Computed values

Within DFT (r2SCAN), Cs₂Rb₂B₂F₈Te in #166 is found to have a formation energy from the elements of -2.8 eV atom⁻¹.

barium zirconium nitride (BaZr₃N₄) in #166 was studied in DFT (r2SCAN), where its formation energy from the elements equals -1.7 eV atom⁻¹.

intermetallic Pd₂HfGa in #194 was studied in DFT (PBEsol), where its formation energy from the elements equals -0.8 eV atom⁻¹.

scandium titanium oxide (Sc₂TiO₅) in #15 was studied in DFT (r2SCAN), where its formation energy from the elements equals -3.6 eV atom⁻¹.

BiPb₂O₂I₂F in #129 was studied in r2SCAN+rVV10, where its formation energy from the elements equals -1.4 eV atom⁻¹.

Within DFT (r2SCAN), lithium cadmium indium sulfide (LiCd₂InS₄) in #10 is found to have a formation energy from the elements of -0.9 eV atom⁻¹.

ReB2-type WB2 in P63/mmc was studied in DFT (r2SCAN), where its formation energy from the elements equals -0.4 eV atom⁻¹.

Bi2Mg8Te5 in P3m1 was studied in r2SCAN+rVV10, where its formation energy from the elements equals -0.7 eV atom⁻¹.

L12 Co₃Ta in #221 was studied in DFT (r2SCAN), where its formation energy from the elements equals -0.1 eV atom⁻¹.

Within r2SCAN+U, AlVO4 in I-4 is found to have a formation energy from the elements of -2.7 eV atom⁻¹.

Within DFT (r2SCAN), rhodium indium telluride (Rh₂In₃Te) in #42 is found to have a formation energy from the elements of -0.4 eV atom⁻¹.

Al3O3(BO3) in Pm was studied in DFT (r2SCAN), where its formation energy from the elements equals -3.1 eV atom⁻¹.